First-principles data

CsHgTlCl6 in P312
functional: GGA-PBEsol
remark: doubtful
harmonic mean of the directional hole effective masses: 4.271 m₀